Hf₂V₄CN₅ (No. 156) / r2SCAN / density: 9.144 g/cm³ / mean nearest-neighbor separation: 2.104 Å / lattice constant a: 3.038 Å / cell length c: 14.60 Å / mean bond length between the V site and its 6 nearest neighbours: 2.095 Å
Cu₄Si (No. 121) / r2SCAN / density: 7.148 g/cm³ / mean nearest-neighbor separation: 2.282 Å / lattice constant a: 4.976 Å / cell length c: 5.298 Å / mean bond length between the Cu site and its 2 nearest neighbours: 2.294 Å; vs measured: Cu4Si (phase not stated): density 7.53 g/cm³
TiCu₂Zn (No. 225) / PBEsol / density: 7.731 g/cm³ / mean nearest-neighbor separation: 2.559 Å / lattice constant a: 5.911 Å / mean bond length between the Ti site and its 8 nearest neighbours: 2.559 Å
AgGaC₄N₄ (No. 215) / r2SCAN / density: 1.988 g/cm³ / mean nearest-neighbor separation: 1.341 Å / lattice constant a: 6.173 Å / mean bond length between the Ga site and its 4 nearest neighbours: 1.954 Å
In₂B₂PSb₃ (No. 160) / r2SCAN / density: 5.637 g/cm³ / mean nearest-neighbor separation: 2.355 Å / lattice constant a: 4.023 Å / cell length c: 40.83 Å / mean bond length between the B site and its 4 nearest neighbours: 2.351 Å
RbInO₂ (No. 160) / r2SCAN / density: 6.162 g/cm³ / mean nearest-neighbor separation: 2.380 Å / lattice constant a: 3.336 Å / cell length c: 19.48 Å / mean bond length between the Rb site and its 6 nearest neighbours: 2.858 Å
Ti₃C (No. 63) / r2SCAN / density: 4.843 g/cm³ / mean nearest-neighbor separation: 2.234 Å / lattice constant a: 3.053 Å / unit cell dimension b: 9.781 Å / cell length c: 7.148 Å / mean first-shell distance ⟨R⟩ for the Ti site: 2.711 Å
Sn₂ZrF₈ (No. 12) / rVV10 / density: 4.231 g/cm³ / mean nearest-neighbor separation: 2.101 Å / lattice constant a: 10.37 Å / unit cell dimension b: 7.701 Å / cell length c: 4.974 Å / interaxial angle β in the conventional cell: 108.3 degrees
BaB₂ZrO₆ (No. 148) / r2SCAN / density: 4.372 g/cm³ / mean nearest-neighbor separation: 1.586 Å / lattice constant a: 5.183 Å / mean bond length between the Zr site and its 6 nearest neighbours: 2.086 Å
diniobium nitride (No. 136) / r2SCAN / density: 8.085 g/cm³ / mean nearest-neighbor separation: 2.098 Å / lattice constant a: 5.155 Å / cell length c: 3.089 Å / mean bond length between the Nb site and its 3 nearest neighbours: 2.157 Å; vs measured: Nb2N (hexagonal close-packed, P63/mmc): density 8.31 g/cm³
ZrRuZn (No. 189) / PBEsol / density: 8.796 g/cm³ / mean nearest-neighbor separation: 2.653 Å / lattice constant a: 7.216 Å / cell length c: 3.237 Å / mean bond length between the Zn site and its 4 nearest neighbours: 2.603 Å
NiRh₂Al₃ (No. 164) / r2SCAN / density: 7.450 g/cm³ / mean nearest-neighbor separation: 2.530 Å / lattice constant a: 4.169 Å / cell length c: 5.115 Å / mean bond length between the Rh site and its 8 nearest neighbours: 2.558 Å
La₂YTl₃Se₆ (No. 12) / r2SCAN / density: 6.425 g/cm³ / mean nearest-neighbor separation: 3.025 Å / lattice constant a: 7.512 Å / unit cell dimension b: 13.00 Å / cell length c: 8.091 Å / interaxial angle β in the conventional cell: 108.0 degrees
yttrium orthoaluminate (No. 74) / HSE06 / density: 5.403 g/cm³ / mean nearest-neighbor separation: 1.954 Å / lattice constant a: 5.195 Å / unit cell dimension b: 7.414 Å / cell length c: 5.231 Å / Al–neighbour distance averaged over the 6 closest atoms: 1.890 Å; vs measured: YAlO3 (orthorhombic, Pnma): density 5.35 g/cm³ (single crystal, undoped)
CsNO3 (R32) / PBEsol / density: 2.852 g/cm³ / mean nearest-neighbor separation: 1.618 Å / lattice constant a: 5.917 Å / cell length c: 11.23 Å / mean bond length between the Cs site and its 6 nearest neighbours: 3.051 Å; vs measured: CsNO3 (α): density 3.685 g/cm³ (293 K)
NaSe (C2/m) / HSE06 / density: 3.436 g/cm³ / mean nearest-neighbor separation: 2.690 Å / lattice constant a: 6.154 Å / unit cell dimension b: 5.912 Å / cell length c: 5.977 Å / interaxial angle β in the conventional cell: 115.0 degrees; vs measured: NaSe (Li2O2 type, P63/mmc): density 3.35 g/cm³
Nb2Ru (I4/mcm) / r2SCAN / density: 9.217 g/cm³ / mean nearest-neighbor separation: 2.688 Å / lattice constant a: 6.182 Å / cell length c: 5.409 Å / mean bond length between the Ru site and its 10 nearest neighbours: 2.692 Å
CaNi₂SiAs (No. 107) / r2SCAN / density: 5.551 g/cm³ / mean nearest-neighbor separation: 2.455 Å / lattice constant a: 3.994 Å / cell length c: 9.770 Å / mean bond length between the Ni site and its 4 nearest neighbours: 2.323 Å
Mg₂In₃GaO₈ (No. 166) / r2SCAN / density: 5.753 g/cm³ / mean nearest-neighbor separation: 2.043 Å / lattice constant a: 6.253 Å / cell length c: 15.11 Å / mean bond length between the Mg site and its 4 nearest neighbours: 2.024 Å
Ge₂BiAsSe₅ (No. 8) / PBEsol / density: 6.139 g/cm³ / mean nearest-neighbor separation: 2.591 Å / lattice constant a: 12.50 Å / unit cell dimension b: 5.594 Å / cell length c: 8.841 Å / interaxial angle β in the conventional cell: 133.9 degrees
lanthanum gallate (No. 194) / r2SCAN / density: 6.015 g/cm³ / mean nearest-neighbor separation: 2.016 Å / lattice constant a: 3.805 Å / cell length c: 11.30 Å / mean bond length between the Ga site and its 5 nearest neighbours: 2.047 Å; vs measured: LaGaO3 (perovskite, Pnma): density 7.208 g/cm³ (from unit-cell volume)
Ga₂Se₂Te (No. 160) / r²SCAN+rVV10 / density: 5.989 g/cm³ / mean nearest-neighbor separation: 2.621 Å / lattice constant a: 3.766 Å / cell length c: 28.77 Å / mean bond length between the Ga site and its 6 nearest neighbours: 2.686 Å
InGa3NSb3 (P3m1) / r2SCAN / density: 5.645 g/cm³ / mean nearest-neighbor separation: 2.434 Å / lattice constant a: 4.158 Å / cell length c: 13.82 Å / mean bond length between the N site and its 4 nearest neighbours: 2.308 Å
Mg₆SiO₈ (No. 225) / r2SCAN / density: 3.499 g/cm³ / mean nearest-neighbor separation: 1.956 Å / lattice constant a: 8.307 Å / mean bond length between the Si site and its 6 nearest neighbours: 1.817 Å
Li₃H₃I₂ClBr₃ (No. 8) / r2SCAN / density: 2.954 g/cm³ / mean nearest-neighbor separation: 1.999 Å / lattice constant a: 7.279 Å / unit cell dimension b: 12.76 Å / cell length c: 7.560 Å / interaxial angle β in the conventional cell: 117.7 degrees
K2Ca2SbAs (P4mm) / PBEsol / density: 2.795 g/cm³ / mean nearest-neighbor separation: 3.126 Å / lattice constant a: 5.161 Å / cell length c: 7.917 Å / mean bond length between the Sb site and its 4 nearest neighbours: 3.103 Å
RbAgAu₂Se₂ (No. 12) / r2SCAN / density: 6.852 g/cm³ / mean nearest-neighbor separation: 2.649 Å / lattice constant a: 10.01 Å / unit cell dimension b: 6.328 Å / cell length c: 5.713 Å / interaxial angle β in the conventional cell: 93.99 degrees
Ta₂W₂Al (No. 139) / r2SCAN / density: 15.14 g/cm³ / mean nearest-neighbor separation: 2.764 Å / lattice constant a: 3.310 Å / cell length c: 15.15 Å / mean bond length between the Al site and its 8 nearest neighbours: 2.797 Å
KCdSbBr₆ (No. 149) / r2SCAN / density: 3.865 g/cm³ / mean nearest-neighbor separation: 2.850 Å / lattice constant a: 7.225 Å / cell length c: 7.152 Å / Br–neighbour distance averaged over the 2 closest atoms: 2.807 Å
Rb₂AuBr (No. 166) / HSE06 / density: 4.224 g/cm³ / mean nearest-neighbor separation: 3.514 Å / lattice constant a: 4.976 Å / cell length c: 24.62 Å / mean bond length between the Br site and its 6 nearest neighbours: 3.496 Å
NbWAl (Cmcm) / r2SCAN / density: 10.32 g/cm³ / mean nearest-neighbor separation: 2.719 Å / lattice constant a: 3.311 Å / unit cell dimension b: 13.36 Å / cell length c: 4.421 Å / mean bond length between the Nb site and its 8 nearest neighbours: 2.788 Å
LaLu₃O₆ (No. 31) / r2SCAN / density: 9.742 g/cm³ / mean nearest-neighbor separation: 2.261 Å / lattice constant a: 3.300 Å / unit cell dimension b: 5.965 Å / cell length c: 13.16 Å / La–neighbour distance averaged over the 6 closest atoms: 2.482 Å